Simulation summary

LaHfF7 in P21, no. 4; DFT-r2SCAN; theoretical band gap 7.37 eV
K2BaSnTe4 (110) surface in I-42m, no. 121; r2SCAN+rVV10; surface energy σ 0.35 J/m²